First-principles data

Yb2Zn17 [R-3m] was studied in r²SCAN, where its temperature coefficient of resistivity (TCR) due to electron-phonon scattering at 300 K, calculated with r2SCAN equals 0.351 % per K.